Simulation summary

crystal; symmetry; theory; heat of formation [eV atom⁻¹]
cesium hexafluorostannate(IV); #164; r2SCAN; -3.0